Simulation summary

* Mn2FeIr2CoGa2 (P-4m2): DFT-PBEsol (remark: without LO-TO splitting) highest zone-center phonon 278 cm⁻¹
* Mn2GeI6 (P-31m): DFT (LDA) volume 31.5 Å³ per atom